- orthorhombic BaFeF4 (Cmc21, #36): r2SCAN+U D_calc 4.88 g/cm^3, energy above the convex hull of competing phases -4 meV atom⁻¹; vs observed: density 4.74 g/cm³
- monoclinic Cu6I5Br (Cm, #8): r2SCAN+rVV10 D_calc 5.84 g/cm^3, energy above the convex hull of competing phases 34 meV atom⁻¹, atomization energy per atom 2.98 eV atom⁻¹
- zinc-blende ZnS (F-43m): DFT (r2SCAN) D_calc 4.14 g/cm^3, energy above the convex hull of competing phases -599 meV atom⁻¹, atomization energy per atom 3.19 eV atom⁻¹; vs observed: density 4.09 g/cm³ (sphalerite), cohesive energy 3.17 eV per atom (β, 298 K)
- tetragonal RbLiS (P4/nmm, #129): DFT (r2SCAN) D_calc 2.93 g/cm^3, energy above the convex hull of competing phases -28 meV atom⁻¹, atomization energy per atom 3.15 eV atom⁻¹
- monoclinic La2Ge2Si (C2/m, #12): DFT (r2SCAN) D_calc 6.06 g/cm^3, energy above the convex hull of competing phases 38 meV atom⁻¹, atomization energy per atom 4.87 eV atom⁻¹, DOS at the Fermi level 0.45 per eV per atom
- tetragonal Al2SbP (P-4m2, #115): DFT (r2SCAN) D_calc 3.48 g/cm^3, energy above the convex hull of competing phases 77 meV atom⁻¹, atomization energy per atom 3.71 eV atom⁻¹
- orthorhombic InOF (Fddd, #70): DFT (r2SCAN) D_calc 6.57 g/cm^3, energy above the convex hull of competing phases -23 meV atom⁻¹, atomization energy per atom 4.32 eV atom⁻¹; vs observed: density 6.6 g/cm³
- Cs2BeO2 (P21/c): DFT (r2SCAN) D_calc 4.59 g/cm^3, energy above the convex hull of competing phases -22 meV atom⁻¹, atomization energy per atom 4.13 eV atom⁻¹
- monoclinic CoTi4S8 (C2/m, #12): DFT (r2SCAN) D_calc 3.67 g/cm^3, energy above the convex hull of competing phases -5 meV atom⁻¹, atomization energy per atom 5.05 eV atom⁻¹, DOS at the Fermi level 0.30 per eV per atom
- hexagonal V2GeN (P63/mmc, #194): DFT (r2SCAN) D_calc 6.58 g/cm^3, energy above the convex hull of competing phases 50 meV atom⁻¹, atomization energy per atom 5.31 eV atom⁻¹, DOS at the Fermi level 0.42 per eV per atom
- tetragonal TaNi9Sb2 (P4/mmm, #123): DFT (r2SCAN) D_calc 10.61 g/cm^3, energy above the convex hull of competing phases 30 meV atom⁻¹, atomization energy per atom 4.75 eV atom⁻¹, DOS at the Fermi level 0.46 per eV per atom
- LuRhGe2 (Cmcm), no spin: r2SCAN+rVV10 D_calc 9.60 g/cm^3, atomization energy per atom 5.36 eV atom⁻¹, DOS at the Fermi level 0.362 per eV per atom